We ran r²SCAN, from the optical spectrum on AlNiY in P-62m and found that its Drude plasma energy ħω_p is 4.04 eV.
We ran r²SCAN, from the optical spectrum on GaZnMg in P63mc and found that its Drude plasma energy ħω_p is 7.81 eV.
We ran r²SCAN, from the optical spectrum on Zn2Th in P6/mmm and found that its Drude plasma energy ħω_p is 4.70 eV.
We ran r²SCAN, from the optical spectrum on ThBiTe in P4/nmm and found that its Drude plasma energy ħω_p is 4.36 eV.
We ran PBEsol, from the optical spectrum on Cr3GeC in Cmcm (wavelength: 633, thickness: 10) and found that its Drude plasma energy ħω_p is 2.66 eV.
We ran PBEsol, from the optical spectrum on GaAuMg in P-62m (wavelength: 633, thickness: 10) and found that its Drude plasma energy ħω_p is 5.82 eV.
When SnIn2Ca in I4/mmm is calculated with r²SCAN, from the optical spectrum, the Drude plasma energy ħω_p is 6.90 eV.
When YBaTe2 in P63/mmc is calculated with r²SCAN, from the optical spectrum, the Drude plasma energy ħω_p is 3.26 eV.
When MgCaC3P in R-3m is calculated with r²SCAN+rVV10, from the optical spectrum, the Drude plasma energy ħω_p is 3.76 eV.
We ran r²SCAN+rVV10, from the optical spectrum on ZnTe in Pm-3m and found that its Drude plasma energy ħω_p is 8.85 eV.
We ran r²SCAN+rVV10, from the optical spectrum on CaTeBrF in P4/nmm and found that its Drude plasma energy ħω_p is 3.70 eV.
We ran r²SCAN, from the optical spectrum on Ca2Tl5Sb in P4/mmm and found that its Drude plasma energy ħω_p is 6.37 eV.
When Lu2NiSn6 in Cmmm is calculated with r²SCAN, from the optical spectrum, the Drude plasma energy ħω_p is 4.74 eV.
When Al3MgBa2 in R-3m is calculated with r²SCAN, from the optical spectrum, the Drude plasma energy ħω_p is 4.47 eV.
When BiSrI in I4/mmm (wavelength: 633, thickness: 10) is calculated with PBEsol, from the optical spectrum, the Drude plasma energy ħω_p is 4.28 eV.
We ran r²SCAN, from the optical spectrum on Ga5Pd3Si in Imm2 and found that its Drude plasma energy ħω_p is 6.20 eV.
We ran PBEsol, from the optical spectrum on Li4KSb4 in Immm (wavelength: 633, thickness: 10) and found that its Drude plasma energy ħω_p is 5.66 eV.
When MgBiBa2O6 in Fm-3m is calculated with r²SCAN, from the optical spectrum, the Drude plasma energy ħω_p is 1.53 eV.
When γ-SnCu3 is calculated with r²SCAN, from the optical spectrum, the Drude plasma energy ħω_p is 7.85 eV.
We ran r²SCAN, from the optical spectrum on AuLu2 in Pnma and found that its Drude plasma energy ħω_p is 2.27 eV.
We ran PBE+D3, from the optical spectrum on NbZrI4 in Cm (wavelength: 633, thickness: 10) and found that its Drude plasma energy ħω_p is 1.54 eV.
When Pd2MgSb in Fm-3m is calculated with r²SCAN, from the optical spectrum, the Drude plasma energy ħω_p is 5.83 eV.
We ran r²SCAN, from the optical spectrum on BeIr5Mg2B2 in P4/mbm and found that its Drude plasma energy ħω_p is 5.31 eV.
We ran r²SCAN, from the optical spectrum on W2ThSiC in Cmcm and found that its Drude plasma energy ħω_p is 3.23 eV.
When ZrHCl2 in Cmcm is calculated with r²SCAN, from the optical spectrum, the Drude plasma energy ħω_p is 2.89 eV.
We ran r²SCAN+rVV10, from the optical spectrum on PdBi2 in Fm-3m and found that its Drude plasma energy ħω_p is 5.86 eV.
We ran r²SCAN, from the optical spectrum on Cd3Li5 in P63/mcm and found that its Drude plasma energy ħω_p is 5.48 eV.
When Al8CuPt3 in Pm-3m is calculated with r²SCAN, from the optical spectrum, the Drude plasma energy ħω_p is 7.17 eV.
When Ba2NbO2F3 in I-4m2 (wavelength: 633, thickness: 10) is calculated with r²SCAN+rVV10, from the optical spectrum, the Drude plasma energy ħω_p is 2.20 eV.
When Al3Pt2MgLi2 in P-4m2 is calculated with r²SCAN, from the optical spectrum, the Drude plasma energy ħω_p is 6.76 eV.
We ran r²SCAN, from the optical spectrum on Ba2CaNb3O9 in P-3m1 and found that its Drude plasma energy ħω_p is 4.45 eV.
When CaSn4 in I4/m is calculated with r²SCAN, from the optical spectrum, the Drude plasma energy ħω_p is 5.10 eV.